Computed values

low-density non-crystalline InGaZnO4 (mass density 5.24 g/cm³), Ga atom (bonded to 4 O; 3.81 Å from the defect) at an O vacancy holding one H (charge +1; as H on metal; the missing O was bonded to 2 Ga and 1 Zn; nearest metals Ga at 1.7 Å, Ga at 1.8 Å, Zn at 3.4 Å, Ga at 3.9 Å and In at 3.9 Å); r²SCAN (remark: such values missed their lab check; a learned potential made the glass); quadrupole interaction constant C_Q of the ⁷¹Ga nucleus: -7.3 MHz; EFG asymmetry parameter η: 0.25